First-principles data

When a Te–vacancy defect pair (TeP–VGa) in zinc-blende gallium phosphide (charge -2, atom: Te with 3 Ga at 2.61 Å, part of the defect) is calculated with r2SCAN, the Bader charge of Te (ground state) is -0.32 e.